1. W(CH3O)Br4···CH3OH precursor complex on the gas-phase protolysis pathway to W(CH3O)2Br3 + HBr, spin doublet: ωB97X-D3(BJ) H-Br distance (bond that the reaction forms) 2.51 Å, H-Br Mayer bond order (bond that the reaction forms) 0.03